Computed values

(110) Hf2FeCu surface (Fm-3m), 8.9 Å thick film / HSE06 (remark: doubtful: it includes the strain energy of another functional's geometry) / surface energy: 1.90 J/m²
(10-11) Ta5Ni8 surface (R-3m), 8.1 Å thick film / HSE06 (remark: doubtful: it includes the strain energy of another functional's geometry) / surface energy: 2.63 J/m²
(100) BaPt4In6 surface (I-42m), 10.6 Å thick film / r2SCAN+D3(BJ)-ATM (remark: doubtful: it includes the strain energy of another functional's geometry) / surface energy: 1.49 J/m²
(11-20) Hf3RhS6 surface (R-3), 12.1 Å thick film / r2SCAN+SOC (remark: doubtful: it includes the strain energy of another functional's geometry) / surface energy: 0.72 J/m²
(010) KTlCu2Cl4 surface (I222), 7.4 Å thick film / PET-OMat-S (machine-learned potential) (remark: doubtful: the cells may differ in a second way, such as a distortion that only some of them made, so their differences needn't come from the stated change) / surface energy: 0.09 J/m²
(100) SrAu2Zn2 surface (P4/nmm), 4.5 Å thick film / PBEsol / surface energy: 0.83 J/m²
ZrPd2Si2 (Cmc21), (010) surface, 16.8 Å film / GAM (remark: doubtful: it includes the strain energy of another functional's geometry) / surface energy: 1.69 J/m²
Mg2V2O7 (magnesium pyrovanadate) (C2/m), (110) surface plane, 5.0 Å thick film / HSE06 / surface energy: 0.50 J/m²
(11-20) SrAlSiH surface (P3m1), 16.8 Å thick film / PBEsol / surface energy: 1.03 J/m²
(010) Mg2ZnSi surface (Amm2), 9.7 Å thick film / r²SCAN / surface energy: 0.95 J/m²
In4AlP2Sb3 (C2), (100) surface, 19.5 Å film / PET-MAD-S 1.6 (machine-learned potential) / surface energy: 0.77 J/m²
(001) Sc3GeS2 surface (Immm), 16.7 Å thick film / PBEsol / surface energy: 1.21 J/m²
(101) Nb4CrSi3 surface (I4/mcm), 10.9 Å thick film / PET-OMat-S (machine-learned potential) / surface energy: 2.27 J/m²
(100) MgAc2O4 surface (I4/mmm), 9.8 Å thick film / HISS (remark: doubtful: it includes the strain energy of another functional's geometry) / surface energy: 1.25 J/m²
(001) PtNi2 surface (I41/amd), 22.0 Å thick film / PET-OMat-S (machine-learned potential) / surface energy: 1.99 J/m²
(110) TaCu2Zn3 surface (P4/mmm), 6.0 Å thick film / HSE06 (remark: doubtful: it includes the strain energy of another functional's geometry) / surface energy: 1.73 J/m²
(010) Sc3Co2Si4 surface (C2/m), 3.9 Å thick film / r²SCAN / surface energy: 1.89 J/m²
PtCu3Zn (C2/m), (001) surface, 16.5 Å film / r²SCAN / surface energy: 1.44 J/m²
La2Cu3Al (P63/mmc), (10-10) surface, 4.8 Å film / r²SCAN / surface energy: 0.97 J/m²
AgCl (silver chloride) (R3m), (11-20) surface plane, 4.2 Å thick film / HISS (remark: doubtful: it includes the strain energy of another functional's geometry) / surface energy: 0.13 J/m²
(100) LaNb2Al4 surface (I4/mmm), 14.0 Å thick film / r2SCAN+SOC / surface energy: 1.60 J/m²
(110) NbW3 surface (Fm-3m), 4.5 Å thick film / MS-PBEl (remark: doubtful: it includes the strain energy of another functional's geometry) / surface energy: 3.13 J/m²
(100) ZrTiSn surface (I4/mmm), 7.9 Å thick film / r²SCAN (remark: doubtful) / surface energy: 1.83 J/m²
HfTi4C2N3 (C2/m), (001) surface, 4.8 Å film / r2SCAN+SOC (remark: doubtful: it includes the strain energy of another functional's geometry) / surface energy: 2.70 J/m²